{"compound": "single quintuple layer of Al₂S₂Se in the α-In₂Se₃ type with S-Al-S-Al-Se atomic sheets from the bottom", "system": "uniform switching at fixed lattice from fourfold-below, sixfold-above, s = path length summed over all atoms, polar form having its fourfold metal below", "method": "r2SCAN+rVV10", "remark": "not checked against measurements", "energy relative to the initial state at s = 4.45 Å [meV per 5-atom cell]": 58.6}